Calculated properties

r²SCAN+rVV10 gives Hg2Zn2Se3S (space group Pc) an energy of formation of -0.5 eV per atom.
r²SCAN+rVV10 gives LiAl6Sb6I (space group Pmn21) a net moment of 0.0 μB per atom.